Calculated properties

1. H2InI2Br3 [P1]: r²SCAN+D3(BJ) density 3.942 g/cm³, mean distance to the nearest neighbour 1.992 Å, lattice constant a 5.720 Å, lattice constant b 7.130 Å, lattice constant c 7.358 Å, mean distance from I to its nearest neighbour 1.868 Å
2. Al4GeHfO10 [Amm2], at 10 GPa: PBEsol0+SOC volume 9.8 Å³ per atom
3. MgHfZn4 [P6/mmm]: DFT (r2SCAN) volume 16.5 Å³ per atom
4. HfNi2Cu [I4/mmm]: DFT-LDA formation energy -0.41 eV per atom